Calculated properties

* buckled-dimer Si₀.₅Ge₀.₅(100)p(2×2) surface without adsorbates, intact adsorbed SiMe3Cl, adsorbate coverage of 0.82 per nm²: r2SCAN on r2SCAN+rVV10 geometries (remark: one random arrangement of the alloy; at best metastable, as a reacted form is lower) change in the vacuum energy level from the adsorbate-free to the adsorbate-covered surface -1.07 eV